Compound  System  Theory  Remark  Residual energy change ΔE (relaxed slab and departed species at rest minus unperturbed slab and free projectile) [eV]
clean (100) surface of silicon with buckled dimers in a p(2×2) arrangement  one impact of a neutral 25 eV Ar atom, incident at 75° from the normal, on a line that passes 0.90 Å from Si at the top and 1.96 Å from Si 0.7 Å below the top, slab at 0 K  DFT-r2SCAN  not checked against measurements; one trajectory, not a mean; too near zero to tell its sign  0.26